Computed values

## Ti4Nb3Ni (P4/mmm)
r2SCAN meta-GGA results
magnetic moment: 0.0 μB per atom

## CuAlSi2As4 (P-42c), (110) surface
r2SCAN meta-GGA results
remark: may be polar
surface energy: 0.8 J/m²

## LiMn₂Te₃ (R3m)
r2SCAN meta-GGA results
bulk modulus: 35 GPa

## BeLi₆O₄ (C2/c)
r2SCAN meta-GGA results
formation energy: -2.1 eV per atom